Simulation summary

When nitrogen vacancy near the Al$_{2}$O$_{3}$/GaN(0001) interface (3.5 Å into the GaN from interface 2, the N face, (000-1), of GaN against Al2O3, at a site bonded to 4 Ga) is calculated with HISS (remark: one site in one model; a metastable level in HSE06; not converged with the cell's size; the same calculation in HSE06 missed its lab check), the energy of the +3/+2 transition level relative to the valence-band edge of GaN is 1.17 eV. We ran r2SCAN meta-GGA on a gallium dangling bond back-bonded to three nitrogen atoms near the interface of SiO$_{2}$ on polar GaN faces (0.6 Å into the GaN from interface 1, the Ga face, (0001), of GaN against SiO2) (remark: one site in one model; one charge is only metastable; the same calculation in HSE06 failed its lab check on Si and SiC) and found that its energy of the 0/-1 transition level relative to the valence-band edge of GaN is 2.90 eV.